Computed values

HSE06 predicts that a substitutional arsenic impurity at the silicon site (5-fold site) in La2ScPd4Si3 (C222) (substitution level 1/9) has an electronic density of states near the Fermi level (within about 0.4 eV) of 0.458 states/eV per atom.

r2SCAN gives AgAl4 (I4/mmm) (remark: doubtful) an electronic density of states near the Fermi level (within about 0.2 eV) of 0.305 states/eV per atom.